Simulation summary

Fe5Ni7 (C2/m); PBEsol+DMFT at 600 K with a fixed double counting, paramagnetic; PM-state E_gap (DMFT): 0.0 eV; maximum instantaneous local moment along a single axis (DMFT): 2.60 μ_B; maximum persistent local magnetic moment along one axis in the paramagnetic state (DMFT): 2.30 μ_B
potassium hexaiodotellurate(IV) (P21/c); r2SCAN+rVV10; magnetic moment per atom: 0.00 μB/atom
Al3Fe4Si (I4/mmm); r2SCAN meta-GGA; density: 5.88 g/cm3; ΔE vs. competing phases: 73 meV per atom; crystal binding energy relative to isolated atoms: 4.45 eV per atom; DOS(EF): 0.67 per eV per atom
chalcopyrite As2BeGe; HSEsol; computed minimum direct energy gap: 1.59 eV; density: 4.98 g/cm3; ΔE vs. competing phases: -65 meV per atom
C8F12PtS4 (P21/c); r2SCAN+D4; computed band gap: 1.18 eV
O7Si2Ti2 (C2/m); HSE06 hybrid DFT; computed minimum direct energy gap: 3.18 eV; density: 3.62 g/cm3; ΔE vs. competing phases: 22 meV per atom
Ge3SeTe2 (P-3m1); HSE06 hybrid DFT; computed band gap: 0.42 eV
AuGa (Pnma); revTPSS; formation enthalpy: -0.22 eV per atom
RbSe4 (Pbcm); r2SCAN+rVV10; formation enthalpy: -0.49 eV per atom
Be3Se4Zn (P-43m); G0W0 with the Wannier-Mott model (from r2SCAN) (remark: with the binding by the Wannier-Mott model); computed optical energy gap from BSE on top of G0W0: 4.14 eV; energy of the lowest-lying direct excitonic state at the G₀W₀+BSE level: 4.14 eV
Pt3Zr5 (P63/mcm); r2SCAN meta-GGA; density: 10.87 g/cm3; ΔE vs. competing phases: 17 meV per atom; crystal binding energy relative to isolated atoms: 6.58 eV per atom; DOS(EF): 0.97 per eV per atom
Zn2Mo3O8 (P63mc); G0W0@r2SCAN, before the exciton; computed G0W0 band gap without excitonic effects: 2.90 eV